Calculated properties

Compound & Space group & Theory & Result \\
\hline
triclinic Co$_{4}$TeO$_{8}$ & P-1, #2 & r2SCAN+U & energy above hull 136 meV/atom; density 5.42 g/cm³; formation energy with spin-orbit coupling -1.144 eV/atom \\
monoclinic C$_{7}$H$_{2}$BrCl$_{2}$N & P2$_{1}$/c, #14 & r2SCAN+rVV10 & calculated least direct gap 3.49 eV \\
monoclinic C$_{11}$H$_{13}$NO$_{2}$ & C2, #5 & r2SCAN+rVV10 & volume 8 Å³ per atom \\
tetragonal rubidium calcium chloride (RbCaCl$_{3}$) & I4/mcm, #140 & hybrid DFT (HSE06) & calculated least direct gap 6.75 eV; calculated band gap with spin-orbit coupling 6.73 eV \\